First-principles data

## hafnium zirconium carbide HfZrC2 (#166)
DFT-PBEsol results
mean atomic volume: 12.5 Å³ per atom

## 2H-SiC (P63mc), N substituting for C, 1 in 18
PET-OMat-S (machine-learned potential) results
ΔE_sub: -1.10 eV

## nickel iridium silicide Ni3IrSi4 (#6)
DFT-PBEsol results
a-axis lattice constant: 5.179 Å
lattice constant b: 3.359 Å
unit-cell edge length c: 5.739 Å
β angle of the conventional unit cell: 90.03 deg

## PtPdGeSi(100) slab (#31), 3.6 Å film
r2SCAN+rVV10 results
remark: doubtful: it includes the strain energy of another functional's geometry
surface formation energy: 1.28 J/m²